DFT results

crystal  symmetry  theory  result
hexagonal Ti2CS  P63/mmc, #194  r2SCAN meta-GGA  electric field gradient Vzz at Ti 0.56 ×10²¹ V/m²; EFG asymmetry parameter η at the Ti site 0.00; abs(CQ) for Ti 3.35 MHz; highest NQR transition frequency for Ti 0.718 MHz; electric field gradient Vzz at C 0.38 ×10²¹ V/m²; EFG asymmetry parameter η at the C site 0.00
Y9Al3O2  P-3m1  r2SCAN meta-GGA  electric field gradient Vzz at O 0.01 ×10²¹ V/m²
Ni3AgO  Pm-3m  r2SCAN meta-GGA  electric field gradient Vzz at O 0.16 ×10²¹ V/m²; EFG asymmetry parameter η at the O site 0.00; abs(CQ) for O 0.101 MHz; highest NQR transition frequency for O 0.030 MHz
MgGa5  P-62m  r2SCAN meta-GGA  electric field gradient Vzz at Mg 0.19 ×10²¹ V/m²; EFG asymmetry parameter η at the Mg site 0.00; abs(CQ) for Mg 0.913 MHz; highest NQR transition frequency for Mg 0.274 MHz
triclinic PtH2Br4  P-1, #2  r2SCAN+rVV10  electric field gradient Vzz at H 0.48 ×10²¹ V/m²; EFG asymmetry parameter η at the H site 0.08; abs(CQ) for H 0.033 MHz; highest NQR transition frequency for H 0.026 MHz
monoclinic Nb2V4Zn3C3  C2/c, #15  r2SCAN meta-GGA  electric field gradient Vzz at Nb 4.78 ×10²¹ V/m²; EFG asymmetry parameter η at the Nb site 0.41; abs(CQ) for Nb 37.0 MHz; highest NQR transition frequency for Nb 6.08 MHz
tetragonal CeCrZrO6  P42nm, #102  r2SCAN+U  electric field gradient Vzz at Cr -8.09 ×10²¹ V/m²; EFG asymmetry parameter η at the Cr site 0.56; abs(CQ) for Cr 29.4 MHz; highest NQR transition frequency for Cr 15.4 MHz; electric field gradient Vzz at Zr 7.43 ×10²¹ V/m²; EFG asymmetry parameter η at the Zr site 0.15
Fe2Pd6Ge  Fmmm  r2SCAN meta-GGA  electric field gradient Vzz at Fe 2.79 ×10²¹ V/m²; EFG asymmetry parameter η at the Fe site 0.23; electric field gradient Vzz at Ge 0.70 ×10²¹ V/m²; EFG asymmetry parameter η at the Ge site 0.58; abs(CQ) for Ge 3.30 MHz; highest NQR transition frequency for Ge 0.535 MHz